Task: estimate the rVV10 result for SrPbCd2O2S2 in P3m1.
Answer: formation enthalpy -1.40 eV atom⁻¹

Q: What does HSE06 give for orthorhombic Ru<sub>2</sub>CuPtO<sub>8</sub> in Immm?
A: The formation enthalpy is -0.62 eV atom⁻¹.

Task: estimate the HSE06 result for tetragonal Sr<sub>2</sub>Zn in I4/mcm (remark: doubtful: it includes the strain energy of another functional's geometry).
Answer: formation enthalpy -0.07 eV atom⁻¹

Task: estimate the r2SCAN result for orthorhombic TaMoPd<sub>2</sub> in Cmmm.
Answer: formation enthalpy -0.15 eV atom⁻¹

Task: estimate the r2SCAN+D3(BJ) result for orthorhombic BaInGa<sub>2</sub>Ge in Imm2 (remark: doubtful: it includes the strain energy of another functional's geometry).
Answer: formation enthalpy -0.44 eV atom⁻¹

Task: estimate the HSE06 result for SnPb2SiO8 in P2/m.
Answer: formation enthalpy -1.34 eV atom⁻¹

Task: estimate the LDA result for orthorhombic PbGe<sub>2</sub>Si<sub>5</sub> in Pmm2.
Answer: formation enthalpy 0.18 eV atom⁻¹

Q: What does rVV10 give for trigonal Hf<sub>2</sub>WSe<sub>4</sub>Te<sub>2</sub> in P3m1?
A: The formation enthalpy is -0.72 eV atom⁻¹.

Task: estimate the r2SCAN result for ScTiPd4Al2 in P4/mmm.
Answer: formation enthalpy -0.89 eV atom⁻¹

Q: What does PET-OMAD-S (machine-learned potential) give for tetragonal Al<sub>2</sub>ZrTi in P4mm?
A: The formation enthalpy is -0.19 eV atom⁻¹.

Q: What does optB88-vdW give for Zr3TiSe2Te6 in P2/m (remark: doubtful: it includes the strain energy of another functional's geometry)?
A: The formation enthalpy is -1.06 eV atom⁻¹.

Q: What does PBEsol give for tetragonal ZnTa<sub>2</sub>Se<sub>6</sub> in P4<sub>2</sub>/mnm?
A: The formation enthalpy is -0.49 eV atom⁻¹.

Task: estimate the r2SCAN+D3(BJ) result for triclinic Ba<sub>2</sub>Ga<sub>2</sub>TaNbO<sub>10</sub> in P-1 (remark: doubtful: it includes the strain energy of another functional's geometry).
Answer: formation enthalpy -2.89 eV atom⁻¹

Q: What does PBEsol give for CdIn4As4S in R3m?
A: The formation enthalpy is -0.27 eV atom⁻¹.

Task: estimate the OFR2 result for InAl4PAs4 in R3m.
Answer: formation enthalpy -0.50 eV atom⁻¹

Q: What does LDA give for monoclinic ZnSi in P2<sub>1</sub>/m (remark: doubtful: it includes the strain energy of another functional's geometry)?
A: The formation enthalpy is 0.22 eV atom⁻¹.

Q: What does HSE06 give for tetragonal YZnSbO in P4/nmm (remark: doubtful: it includes the strain energy of another functional's geometry)?
A: The formation enthalpy is -1.84 eV atom⁻¹.

Q: What does PBEsol give for orthorhombic Cd<sub>6</sub>STe<sub>5</sub> in C222?
A: The formation enthalpy is -0.41 eV atom⁻¹.

Task: estimate the PET-OMAD-S (machine-learned potential) result for MgSn2HgTe4 in P2/m.
Answer: formation enthalpy -0.36 eV atom⁻¹

Q: What does MACE-MPA-0+D3(BJ) (machine-learned potential) give for Na2PtS2 in Immm?
A: The formation enthalpy is -0.95 eV atom⁻¹.

Task: estimate the r2SCAN result for monoclinic Ti<sub>2</sub>TaNbC<sub>4</sub> in P2/m.
Answer: formation enthalpy -0.93 eV atom⁻¹

Task: estimate the r2SCAN result for BaAgAsO4 in Cmcm.
Answer: formation enthalpy -1.76 eV atom⁻¹

Q: What does PBEsol give for Zn2AsBr in P-4m2?
A: The formation enthalpy is -0.40 eV atom⁻¹.

Task: estimate the rSCAN result for hexagonal BaPdGa in P-6m2.
Answer: formation enthalpy -0.62 eV atom⁻¹

Q: What does r2SCAN give for tetragonal AgAuSn<sub>4</sub> in P4/mmm?
A: The formation enthalpy is 0.05 eV atom⁻¹.

Task: estimate the PBEsol result for α-ThSi2-type lanthanum digermanide.
Answer: formation enthalpy -0.74 eV atom⁻¹

Task: estimate the vdW-DF3-opt2 result for rhombohedral CsRb<sub>2</sub>Na<sub>3</sub>Sb<sub>2</sub> in R-3m.
Answer: formation enthalpy -0.42 eV atom⁻¹

Task: estimate the r2SCAN result for trigonal Y<sub>2</sub>Pt<sub>3</sub>NiAl<sub>2</sub> in P3m1.
Answer: formation enthalpy -1.10 eV atom⁻¹

Task: estimate the optPBE-vdW result for orthorhombic NiPt<sub>3</sub>Co<sub>4</sub> in C222.
Answer: formation enthalpy -0.05 eV atom⁻¹

Q: What does MS0 give for tetragonal TiNiSb in P4/nmm?
A: The formation enthalpy is -0.49 eV atom⁻¹.

Q: What does r2SCAN give for monoclinic Ta<sub>2</sub>NbCN<sub>2</sub> in Cm?
A: The formation enthalpy is -1.01 eV atom⁻¹.

Task: estimate the PET-OMat-S (machine-learned potential) result for orthorhombic La<sub>2</sub>CuSi in Pmm2.
Answer: formation enthalpy -0.38 eV atom⁻¹